DFT results

formula & symmetry & case & theory & remark & result \\
\hline
beta-gallium oxide & C2/m, #12 & H$_{\mathrm{i}}$–C$_{\mathrm{O}}$ pair & HSE06 hybrid DFT & C_O–H_i(+5) may not be converged; the host may rearrange around C_O–H_i(+5); C_O(+5) may not be converged & binding energy E$_{b}$ (isolated defects minus complex) for Fermi level at the host's own trapped hole's level -1.65 eV \\
α-SnO & P4/nmm & F on O's site next to interstitial H & r2SCAN meta-GGA & - & binding energy E$_{b}$ (isolated defects minus complex) for (F$_{\mathrm{O}}$–H$_{\mathrm{i}}$)$^{2+}$ from F$_{\mathrm{O}}^{1+}$ + H$_{\mathrm{i}}^{1+}$ -0.04 eV \\
alpha-quartz SiO2 & P3221 & Mg on Si's site next to P on Si's site & HSE06 hybrid DFT & the host may rearrange around Mg_Si–P_Si(+2); the host may rearrange around Mg_Si(+1); a lower state of Mg_Si(+1) may be missing & binding energy E$_{b}$ (isolated defects minus complex) for (Mg$_{\mathrm{Si}}$–P$_{\mathrm{Si}}$)$^{2+}$ from Mg$_{\mathrm{Si}}^{1+}$ + P$_{\mathrm{Si}}^{1+}$ 0.50 eV \\
monoclinic ZrO2 & P21/c & La on Zr's site next to Ti on Zr's site & r2SCAN meta-GGA & the host may rearrange around La_Zr–Ti_Zr(+1) & binding energy E$_{b}$ (isolated defects minus complex) for (La$_{\mathrm{Zr}}$–Ti$_{\mathrm{Zr}}$)$^{1+}$ from La$_{\mathrm{Zr}}^{0}$ + Ti$_{\mathrm{Zr}}^{1+}$ 0.55 eV \\
Si (silicon) & - & Ni$_{\mathrm{i}}$–B$_{\mathrm{Si}}$ pair & HSE06 hybrid DFT & - & binding energy E$_{b}$ (isolated defects minus complex) for E$_{F}$ at the VBM 0.62 eV; binding energy E$_{b}$ (isolated defects minus complex) for E$_{F}$ at midgap 0.09 eV; binding energy E$_{b}$ (isolated defects minus complex) for E$_{F}$ at the CBM 0.09 eV; binding energy E$_{b}$ (isolated defects minus complex) for neutral defects 0.62 eV \\
beta-Si3N4 & P63/m & Mg on Si's site next to Mg on Si's site & HSE06 hybrid DFT & Mg_Si–Mg_Si(-4) may not be converged & binding energy E$_{b}$ (isolated defects minus complex) for (Mg$_{\mathrm{Si}}$–Mg$_{\mathrm{Si}}$)$^{4-}$ from Mg$_{\mathrm{Si}}^{2-}$ + Mg$_{\mathrm{Si}}^{2-}$ -2.40 eV \\
alpha-Al2O3 & R-3c & C on Al's site next to Si on Al's site & PBE0 & - & binding energy E$_{b}$ (isolated defects minus complex) for (C$_{\mathrm{Al}}$–Si$_{\mathrm{Al}}$)$^{3+}$ from C$_{\mathrm{Al}}^{2+}$ + Si$_{\mathrm{Al}}^{1+}$ -0.13 eV; binding energy E$_{b}$ (isolated defects minus complex) for (C$_{\mathrm{Al}}$–Si$_{\mathrm{Al}}$)$^{2+}$ from C$_{\mathrm{Al}}^{1+}$ + Si$_{\mathrm{Al}}^{1+}$ 0.39 eV; binding energy E$_{b}$ (isolated defects minus complex) for (C$_{\mathrm{Al}}$–Si$_{\mathrm{Al}}$)$^{1+}$ from C$_{\mathrm{Al}}^{0}$ + Si$_{\mathrm{Al}}^{1+}$ 0.76 eV; binding energy E$_{b}$ (isolated defects minus complex) for (C$_{\mathrm{Al}}$–Si$_{\mathrm{Al}}$)$^{0}$ from C$_{\mathrm{Al}}^{1-}$ + Si$_{\mathrm{Al}}^{1+}$ 1.06 eV \\
cubic yttrium oxide & - & V$_{\mathrm{O}}$–Ca$_{\mathrm{Y}}$ pair & PBE0 & - & binding energy E$_{b}$ (isolated defects minus complex) for (Ca$_{\mathrm{Y}}$–V$_{\mathrm{O}}$)$^{1+}$ from Ca$_{\mathrm{Y}}^{1-}$ + V$_{\mathrm{O}}^{2+}$ 0.95 eV; binding energy E$_{b}$ (isolated defects minus complex) for (Ca$_{\mathrm{Y}}$–V$_{\mathrm{O}}$)$^{0}$ from Ca$_{\mathrm{Y}}^{1-}$ + V$_{\mathrm{O}}^{1+}$ 0.52 eV; binding energy E$_{b}$ (isolated defects minus complex) for (Ca$_{\mathrm{Y}}$–V$_{\mathrm{O}}$)$^{1-}$ from Ca$_{\mathrm{Y}}^{1-}$ + V$_{\mathrm{O}}^{0}$ 0.09 eV \\
anatase titanium dioxide & I4$_{1}$/amd, #141 & Nb$_{\mathrm{Ti}}$–Al$_{\mathrm{Ti}}$ pair & r2SCAN meta-GGA & the host may rearrange around Al_Ti–Nb_Ti(+2); the host may rearrange around Al_Ti(+1) & binding energy E$_{b}$ (isolated defects minus complex) for (Al$_{\mathrm{Ti}}$–Nb$_{\mathrm{Ti}}$)$^{2+}$ from Al$_{\mathrm{Ti}}^{1+}$ + Nb$_{\mathrm{Ti}}^{1+}$ 0.03 eV \\
GaN (gallium nitride) & - & Be$_{\mathrm{Ga}}$–Be$_{\mathrm{Ga}}$ pair & HSE06 hybrid DFT & - & binding energy E$_{b}$ (isolated defects minus complex) for E$_{F}$ at midgap -0.54 eV; binding energy E$_{b}$ (isolated defects minus complex) for E$_{F}$ at the CBM -0.54 eV; binding energy E$_{b}$ (isolated defects minus complex) for neutral defects 0.43 eV \\
GaP (gallium phosphide) & - & V$_{\mathrm{Ga}}$–O$_{\mathrm{P}}$ pair & HSE06 hybrid DFT & v_Ga can rearrange into a lower defect & binding energy E$_{b}$ (isolated defects minus complex) for (O$_{\mathrm{P}}$–V$_{\mathrm{Ga}}$)$^{0}$ from O$_{\mathrm{P}}^{1+}$ + V$_{\mathrm{Ga}}^{1-}$ 1.88 eV; binding energy E$_{b}$ (isolated defects minus complex) for (O$_{\mathrm{P}}$–V$_{\mathrm{Ga}}$)$^{1-}$ from O$_{\mathrm{P}}^{1+}$ + V$_{\mathrm{Ga}}^{2-}$ 2.11 eV; binding energy E$_{b}$ (isolated defects minus complex) for (O$_{\mathrm{P}}$–V$_{\mathrm{Ga}}$)$^{2-}$ from O$_{\mathrm{P}}^{1+}$ + V$_{\mathrm{Ga}}^{3-}$ 2.41 eV \\
bixbyite indium oxide & - & F$_{\mathrm{O}}$–C$_{\mathrm{O}}$ pair & HSE06 hybrid DFT & C_O–F_O(+7) may not be converged; C_O(+6) may not be converged & binding energy E$_{b}$ (isolated defects minus complex) for Fermi level at the host's own trapped hole's level -1.83 eV \\
4H-silicon carbide & P6$_{3}$mc, #186 & V$_{\mathrm{C}}$–As$_{\mathrm{Si}}$ pair & HSE06 hybrid DFT & - & binding energy E$_{b}$ (isolated defects minus complex) for E$_{F}$ at the VBM -0.23 eV; binding energy E$_{b}$ (isolated defects minus complex) for E$_{F}$ at midgap 1.32 eV; binding energy E$_{b}$ (isolated defects minus complex) for E$_{F}$ at the CBM 2.61 eV; binding energy E$_{b}$ (isolated defects minus complex) for neutral defects 2.69 eV \\
InP (indium phosphide) & - & V$_{\mathrm{P}}$–Cd$_{\mathrm{In}}$ pair & HSE06 hybrid DFT & - & binding energy E$_{b}$ (isolated defects minus complex) for E$_{F}$ at the VBM 1.26 eV; binding energy E$_{b}$ (isolated defects minus complex) for E$_{F}$ at midgap 0.79 eV; binding energy E$_{b}$ (isolated defects minus complex) for E$_{F}$ at the CBM 0.25 eV; binding energy E$_{b}$ (isolated defects minus complex) for neutral defects 2.00 eV \\
ordered Hf$_{0.5}$Zr$_{0.5}$O$_{2}$ & Pc, #7 & La$_{\mathrm{Zr}}$–Al$_{\mathrm{Hf}}$ pair, an ordered alloy & r2SCAN meta-GGA & Al_Hf–La_Zr can rearrange into a lower defect & binding energy E$_{b}$ (isolated defects minus complex) for (Al$_{\mathrm{Hf}}$–La$_{\mathrm{Zr}}$)$^{2-}$ from Al$_{\mathrm{Hf}}^{1-}$ + La$_{\mathrm{Zr}}^{1-}$ 0.12 eV \\
alpha-quartz germanium dioxide & - & P$_{\mathrm{Ge}}$–Al$_{\mathrm{Ge}}$ pair & HSE06 hybrid DFT & - & binding energy E$_{b}$ (isolated defects minus complex) for Fermi level at the host's own trapped hole's level -0.06 eV; binding energy E$_{b}$ (isolated defects minus complex) for E$_{F}$ at midgap 1.05 eV; binding energy E$_{b}$ (isolated defects minus complex) for neutral defects 5.06 eV \\